Relaxed structures from a DFT study of these cases:
- a 2-atom W cluster on Ge(100)-(2×1), with one H on each dimer atom
- a single W adatom on Ge(100)-(2×1), with one H on each dimer atom
- a 3-atom W cluster on Ge(100)-(2×1), with one H on each dimer atom

They can include metastable forms and reference structures, such as a clean host or a free molecule. Learned potentials proposed many of the starting structures, and made any amorphous part.

A slab (Ge56H24W), relaxed in r2SCAN+rVV10 with the first 32 atoms held:
81
Lattice="11.3135 0 0 0 11.3135 0 0 0 29.2" pbc="T T F"
H 3.676 0.85 2.007
H 9.33 0.848 2
H 4.807 1.982 2.007
H 10.466 1.984 2
H 0.845 3.676 2
H 6.504 3.679 2.007
H 1.981 4.812 2
H 7.635 4.81 2.007
H 3.673 6.505 2
H 9.332 6.507 2.007
H 4.81 7.641 2
H 10.464 7.638 2.007
H 0.847 9.335 2.007
H 6.502 9.333 2
H 1.979 10.467 2.007
H 7.638 10.469 2
Ge 2.827 0.002 2.937
Ge 8.484 0.002 2.937
Ge -0.001 2.83 2.937
Ge 5.656 2.83 2.937
Ge 2.827 5.659 2.937
Ge 8.484 5.659 2.937
Ge -0.001 8.487 2.937
Ge 5.656 8.487 2.937
Ge 1.413 1.416 4.352
Ge 7.07 1.416 4.352
Ge 4.241 4.244 4.352
Ge 9.898 4.244 4.352
Ge 1.413 7.073 4.352
Ge 7.07 7.073 4.352
Ge 4.241 9.901 4.352
Ge 9.898 9.901 4.352
Ge 11.286 0.028 5.77
Ge 8.504 2.81 5.751
Ge 2.796 2.853 5.755
Ge 0.03 5.635 5.755
Ge 5.635 5.679 5.751
Ge 2.854 8.46 5.77
Ge 8.461 8.518 5.754
Ge 5.679 11.284 5.755
Ge 4.256 1.431 7.075
Ge 7.07 4.245 7.072
Ge 9.883 7.058 7.075
Ge 1.413 9.901 7.12
Ge 9.89 1.424 7.244
Ge 1.413 4.244 7.245
Ge 4.249 7.064 7.244
Ge 7.07 9.901 7.245
Ge 5.664 2.837 8.45
Ge 8.476 5.651 8.45
Ge 2.853 0.028 8.484
Ge 11.286 8.461 8.485
Ge 0.004 2.824 8.689
Ge 2.821 5.665 8.689
Ge 5.649 8.492 8.688
Ge 8.491 11.309 8.689
Ge 6.997 1.491 9.992
Ge 4.317 4.171 9.991
Ge 9.823 4.318 9.991
Ge 7.143 6.998 9.992
Ge 1.43 1.343 10.077
Ge 1.396 7.146 10.077
Ge 4.168 9.918 10.077
Ge 9.972 9.884 10.078
W 1.413 9.902 10.422
Ge 5.127 0.539 11.244
Ge 3.365 2.301 11.244
Ge 7.954 3.36 11.25
Ge 6.185 5.128 11.25
Ge 10.775 6.187 11.244
Ge 9.013 7.95 11.244
H 0.532 9.019 11.585
H 2.294 10.785 11.585
Ge 11.23 0.084 11.763
Ge 2.909 8.406 11.762
H 5.504 0.181 12.692
H 3.008 2.679 12.692
H 8.331 2.984 12.691
H 5.809 5.504 12.691
H 11.132 5.809 12.692
H 8.635 8.308 12.692

A slab (Ge56H24W), relaxed in PBEsol with the first 32 atoms held:
81
Lattice="11.3135 0 0 0 11.3135 0 0 0 29.2" pbc="T T F"
H 3.676 0.85 2.007
H 9.33 0.848 2
H 4.807 1.982 2.007
H 10.466 1.984 2
H 0.845 3.676 2
H 6.504 3.679 2.007
H 1.981 4.812 2
H 7.635 4.81 2.007
H 3.673 6.505 2
H 9.332 6.507 2.007
H 4.81 7.641 2
H 10.464 7.638 2.007
H 0.847 9.335 2.007
H 6.502 9.333 2
H 1.979 10.467 2.007
H 7.638 10.469 2
Ge 2.827 0.002 2.937
Ge 8.484 0.002 2.937
Ge -0.001 2.83 2.937
Ge 5.656 2.83 2.937
Ge 2.827 5.659 2.937
Ge 8.484 5.659 2.937
Ge -0.001 8.487 2.937
Ge 5.656 8.487 2.937
Ge 1.413 1.416 4.352
Ge 7.07 1.416 4.352
Ge 4.241 4.244 4.352
Ge 9.898 4.244 4.352
Ge 1.413 7.073 4.352
Ge 7.07 7.073 4.352
Ge 4.241 9.901 4.352
Ge 9.898 9.901 4.352
Ge 11.285 0.029 5.775
Ge 8.505 2.809 5.756
Ge 2.793 2.856 5.76
Ge 0.033 5.633 5.76
Ge 5.635 5.679 5.755
Ge 2.854 8.46 5.775
Ge 8.458 8.521 5.76
Ge 5.681 11.282 5.76
Ge 4.261 1.435 7.08
Ge 7.07 4.244 7.08
Ge 9.879 7.053 7.08
Ge 1.413 9.901 7.131
Ge 9.89 1.424 7.253
Ge 1.413 4.245 7.261
Ge 4.25 7.064 7.253
Ge 7.07 9.901 7.261
Ge 2.859 0.033 8.497
Ge 5.664 2.839 8.467
Ge 8.475 5.65 8.467
Ge 11.281 8.455 8.497
Ge 0.005 2.818 8.706
Ge 2.821 5.67 8.706
Ge 5.644 8.494 8.706
Ge 8.496 11.309 8.706
Ge 6.997 1.489 10.01
Ge 4.315 4.172 10.01
Ge 9.825 4.317 10.009
Ge 7.142 6.999 10.009
Ge 1.425 1.33 10.101
Ge 1.401 7.159 10.102
Ge 4.155 9.913 10.102
Ge 9.984 9.889 10.102
W 1.413 9.901 10.393
Ge 5.122 0.54 11.259
Ge 3.365 2.296 11.259
Ge 7.952 3.362 11.268
Ge 6.187 5.127 11.268
Ge 10.774 6.192 11.259
Ge 9.018 7.949 11.259
H 0.511 9.001 11.55
H 2.315 10.801 11.55
Ge 11.255 0.059 11.797
Ge 2.884 8.43 11.797
H 5.501 0.181 12.719
H 3.006 2.676 12.719
H 8.331 2.983 12.721
H 5.809 5.506 12.721
H 11.133 5.813 12.719
H 8.639 8.308 12.719

A slab (Ge56H24W), relaxed in rev-vdW-DF2 with the first 32 atoms held:
81
Lattice="11.3135 0 0 0 11.3135 0 0 0 29.2" pbc="T T F"
H 3.676 0.85 2.007
H 9.33 0.848 2
H 4.807 1.982 2.007
H 10.466 1.984 2
H 0.845 3.676 2
H 6.504 3.679 2.007
H 1.981 4.812 2
H 7.635 4.81 2.007
H 3.673 6.505 2
H 9.332 6.507 2.007
H 4.81 7.641 2
H 10.464 7.638 2.007
H 0.847 9.335 2.007
H 6.502 9.333 2
H 1.979 10.467 2.007
H 7.638 10.469 2
Ge 2.827 0.002 2.937
Ge 8.484 0.002 2.937
Ge -0.001 2.83 2.937
Ge 5.656 2.83 2.937
Ge 2.827 5.659 2.937
Ge 8.484 5.659 2.937
Ge -0.001 8.487 2.937
Ge 5.656 8.487 2.937
Ge 1.413 1.416 4.352
Ge 7.07 1.416 4.352
Ge 4.241 4.244 4.352
Ge 9.898 4.244 4.352
Ge 1.413 7.073 4.352
Ge 7.07 7.073 4.352
Ge 4.241 9.901 4.352
Ge 9.898 9.901 4.352
Ge 11.288 0.026 5.801
Ge 8.502 2.812 5.786
Ge 2.798 2.851 5.793
Ge 0.028 5.638 5.792
Ge 5.637 5.677 5.785
Ge 2.851 8.463 5.802
Ge 8.463 8.516 5.793
Ge 5.676 11.286 5.792
Ge 7.07 4.245 7.145
Ge 4.255 1.429 7.156
Ge 9.885 7.06 7.156
Ge 1.413 9.901 7.188
Ge 9.891 1.423 7.303
Ge 1.413 4.245 7.311
Ge 4.248 7.066 7.303
Ge 7.07 9.901 7.311
Ge 2.845 0.02 8.6
Ge 5.664 2.838 8.561
Ge 8.476 5.65 8.56
Ge 11.295 8.469 8.6
Ge 0.008 2.816 8.783
Ge 2.819 5.673 8.783
Ge 5.642 8.496 8.783
Ge 8.498 11.307 8.783
Ge 7.005 1.484 10.123
Ge 4.31 4.18 10.123
Ge 9.83 4.309 10.123
Ge 7.135 7.005 10.123
Ge 1.415 1.335 10.223
Ge 1.411 7.154 10.223
Ge 4.16 9.904 10.222
Ge 9.979 9.898 10.222
W 1.413 9.901 10.598
Ge 5.135 0.531 11.406
Ge 3.357 2.309 11.406
Ge 7.962 3.352 11.417
Ge 6.178 5.137 11.417
Ge 10.783 6.179 11.406
Ge 9.005 7.958 11.406
H 0.504 8.988 11.74
H 2.322 10.815 11.74
Ge 11.225 0.087 11.972
Ge 2.914 8.402 11.972
H 5.53 0.161 12.867
H 2.986 2.704 12.867
H 8.356 2.959 12.869
H 5.784 5.529 12.869
H 11.153 5.784 12.867
H 8.61 8.328 12.867
